Ta3Nb2Ag (P4/mmm, No. 123) by DFT (r2SCAN) => calculated band gap Eg 0.0 eV
BaWSe4 (I4_1/amd, No. 141) by DFT (r2SCAN) => calculated band gap Eg 1.2 eV
t-Se by HSE06+D3(BJ) => calculated band gap Eg 1.6 eV [measured: band gap 1.74 eV]
cubic perovskite BaTiO3 by QSGW => calculated band gap Eg 3.9 eV [measured: band gap 3.41 eV (thermal gap from high-temperature equilibrium conductivity (above 600 C), conductivity minimum vs PO2)]
In3Ga2AlSb6 (C222, No. 21) by r2SCANh => calculated band gap Eg 0.7 eV
NbS2IBr (P-1) by DD-PBE0+SOC => calculated band gap Eg 2.5 eV
Mg3BeH4F4 (C2) by hybrid DFT (HSE06) => calculated band gap Eg 6.7 eV
AlSeH (P1, No. 1) by DD-RSH-CAM => calculated band gap Eg 3.3 eV
Sr2Pd3O5 (Cmmm, No. 65) by PBEsol+U => calculated band gap Eg 0.0 eV
BaPtCd3 (I4mm, No. 107) by DFT (PBEsol) => calculated band gap Eg 0.0 eV
Zr2Ag3 (P4/nmm, No. 129) by hybrid DFT (HSE06) => calculated band gap Eg 0.0 eV
Cu2SiTe2S (Cm, No. 8) by hybrid DFT (HSE06) => calculated band gap Eg 0.0 eV
SnHf3O8 (Immm, No. 71) by hybrid DFT (HSE06) => calculated band gap Eg 4.5 eV
K4IBrCl2F4 (Amm2, No. 38), under biaxial strain of -3% in the (001) plane by GAM => calculated band gap Eg 1.9 eV
KBaSb (P4/nmm, No. 129) by r2SCAN0 => calculated band gap Eg 2.2 eV
ordered In0.75Al0.25As0.25Sb0.75 (Cm, No. 8) by PBEsol+D3(BJ) => calculated band gap Eg 0.0 eV